formula & space group & functional & remark & result \\
\hline
orthorhombic Ga$_4$LaSr$_2$ & Immm & DFT-r2SCAN & - & quadrupole coupling size (La) 11.7 MHz; highest NQR line (La) 2.50 MHz \\
tetragonal InLa$_3$ & I4/mmm & DFT-r2SCAN & - & width of hyperbolic range 0.00 eV; mean interband ε2 from 800 to 2500 nm 47 \\
orthorhombic ScMnLa$_2$S$_5$ & Cmc2$_1$ & DFT-r2SCAN & - & quadrupole coupling size (Sc) 5.98 MHz; highest NQR line (Sc) 1.25 MHz \\
tetragonal Ca$_2$OSe & P4/nmm & DFT-r2SCAN & elastically unstable & density 3.53 g/cm³ \\
monoclinic HfLi$_4$S$_4$ & C2/m & r2SCAN shifted to the HSE06 gap & - & refractive index at long wavelengths 2.23; electronic permittivity 4.95; refractive index at 589 nm 2.38; birefringence at long wavelengths 0.116; birefringence at 589 nm 0.206; onset of direct absorption at 1 per μm 2.37 eV \\
Nb2MoCr & Imma & DFT-r2SCAN & - & unscreened plasma energy of free electrons 6.04 eV; least unscreened plasma energy over polarisations 4.59 eV; lowest plasmon 11.16 eV; sunlight absorbed by an opaque piece 35 %; daylight through a 10 nm film 14 %; width of hyperbolic range 0.00 eV \\
Na3PaGe2S6 & C2/m & DFT-HSE06 & - & theoretical least direct gap 2.35 eV; theoretical band gap with spin-orbit coupling 2.14 eV; theoretical least direct gap with spin-orbit coupling 2.22 eV \\
Co3FeSe4 & Cm & DFT-r2SCAN & - & mean Bader charge (Co) 0.67 e; mean Bader charge (Fe) 0.81 e; mean Bader charge (Se) -0.70 e \\
tetragonal PdSrAs & I4$_1$md & DFT-r2SCAN & - & electrons per atom (filled shells, Pd 4d) 9.4; band centre from the Fermi level (filled shells, Pd 4d) -3.01 eV; electrons per atom (filled shells, As 4s) 1.7; band centre from the Fermi level (filled shells, As 4s) -10.91 eV; electrons per atom (filled shells, As 4p) 4.2; band centre from the Fermi level (filled shells, As 4p) -2.68 eV \\
CuAl2 & I4/mmm & DFT-r2SCAN & - & mean Bader charge (Cu) -1.12 e; mean Bader charge (Al) 0.56 e \\
monoclinic In$_2$Mg$_3$Sr & C2/m & DFT-r2SCAN & - & bulk modulus 37 GPa \\
monoclinic GaZn$_2$La$_2$ & C2/m & DFT-r2SCAN & - & unscreened plasma energy of free electrons 2.23 eV; least unscreened plasma energy over polarisations 2.07 eV; lowest plasmon 12.30 eV; plasmonic quality −ε1/ε2 at 633 nm 0.10; sunlight absorbed by an opaque piece 41 %; daylight through a 10 nm film 21 % \\
monoclinic C$_{10}$H$_6$CdN$_{10}$O$_6$ & C2/c & DFT-HSE06 & - & theoretical least direct gap 2.91 eV; theoretical band gap with spin-orbit coupling 2.91 eV \\
YCr2S4 & Imma & r2SCAN shifted to the HSE06 gap & - & refractive index at 589 nm (along a) 3.36; refractive index at 589 nm (along b) 3.45; refractive index at 589 nm (along c) 2.77 \\
monoclinic Al$_3$Hf$_2$Si$_2$ & C2/m & DFT-r2SCAN & - & permittivity at 633 nm (ε1) 2.7; permittivity at 633 nm (ε2) 24 \\
monoclinic PdAgF$_6$ & Cc & r2SCAN shifted to the HSE06 gap & - & theoretical onset above band gap 0.02 eV; onset of direct absorption at 10 per μm 2.49 eV; direct absorption at 589 nm 0.00 per μm; efficiency of an ideal solar cell 0.5 μm thick by direct absorption 13.3 % \\
rhombohedral Y$_8$CAs$_4$S$_3$ & R$\bar{3}$m & DFT-r2SCAN & - & states at the Fermi level 0.21 per eV per atom \\
rhombohedral Ru$_4$BiGd$_3$O$_{14}$ & R$\bar{3}$m & DFT-r2SCAN & - & electron density of states mass 2.3 m_e; effective density of conduction states at 300 K 8.6e+19 per cm³; distance to the next conduction band of its spin 0.09 eV; hole mass 5.3 m_e; hole density of states mass 5.0 m_e; effective density of valence states at 300 K 2.8e+20 per cm³ \\
rhodium sesquioxide(III) & - & DFT-r2SCAN & - & mean Bader basin volume (Rh) 11.8 Å³; mean Bader basin volume (O) 9.4 Å³ \\
ZrIrAl & Amm2 & DFT-r2SCAN & - & plasma frequency 2.81 eV; rms Fermi velocity 2.90 ×10⁵ m/s; resistivity times mean free path 19.7 ×10⁻¹⁶ Ω m²; lowest plasma frequency 2.55 eV; highest plasma frequency 3.13 eV; resistivity times mean free path along best axis 16.7 ×10⁻¹⁶ Ω m² \\
monoclinic Sc$_3$Y$_2$Se$_6$ & C2/m & DFT-r2SCAN & - & shear modulus 44.4 GPa; Young's modulus 110 GPa; Poisson ratio 0.24; density 5.05 g/cm³; hydrostatic bulk modulus 69.0 GPa; universal anisotropy index 0.84 \\
KBaCrS4 & P21/m & r2SCAN+rVV10 & - & magnetisation 0.063 T; spin polarisation at Fermi level 100 % \\
La2Cu2Al3 & C2/m & DFT-r2SCAN & - & nearest neighbours (Cu–Al) 2.45 Å; nearest neighbours (La–Cu) 3.11 Å \\
tetragonal Ca$_4$GeSe$_5$ & I4 & r2SCAN+rVV10 & - & gap slope with pressure -81.2 meV/GPa; theoretical gap slope with log volume 4.16 eV; theoretical least direct gap slope with log volume 4.09 eV; hydrostatic bulk modulus 51.3 GPa \\
tetragonal InNi$_6$Nb & P4/mmm & DFT-r2SCAN & - & plasma frequency 2.31 eV; rms Fermi velocity 4.24 ×10⁵ m/s; resistivity times mean free path 43.0 ×10⁻¹⁶ Ω m²; lowest plasma frequency 2.18 eV; highest plasma frequency 2.37 eV; resistivity times mean free path along best axis 40.6 ×10⁻¹⁶ Ω m² \\
tetragonal TiSc$_4$N$_5$ & I4/mmm & DFT-r2SCAN & - & states at the Fermi level 0.15 per eV per atom \\
cubic Cu$_6$LuO$_8$ & Fm$\bar{3}$m & DFT-r2SCAN & - & elastic constant (C11) 200 GPa; elastic constant (C12) 121 GPa; elastic constant (C44) 49.0 GPa \\
orthorhombic GeSbTe & Pnna & r2SCAN+rVV10 & - & energy above hull 63 meV/atom; cohesive energy 3.13 eV/atom; density 5.50 g/cm³; formation energy with spin-orbit coupling -0.008 eV/atom \\
trigonal SnSiSe$_3$ & P$\bar{3}$1m & r2SCAN+rVV10 & - & unscreened plasma energy of free electrons 2.40 eV; least unscreened plasma energy over polarisations 2.25 eV; lowest plasmon 0.93 eV; width of clear window above plasmon 0.51 eV; sunlight absorbed by an opaque piece 69 %; daylight through a 10 nm film 47 % \\
Y3Pt7Ga4 & C2/m & DFT-r2SCAN & - & volume 18 Å³/atom \\
Ba2ZnSnSe5 & Cmc21 & r2SCAN+rVV10 & - & nearest neighbours (Zn–Se) 2.38 Å; nearest neighbours (Sn–Se) 2.62 Å; nearest neighbours (Ba–Se) 3.18 Å \\
tetragonal Ga$_2$ZnIr$_4$Sc & P4/mmm & DFT-r2SCAN & - & resistivity times mean free path along worst axis 19.5 ×10⁻¹⁶ Ω m² \\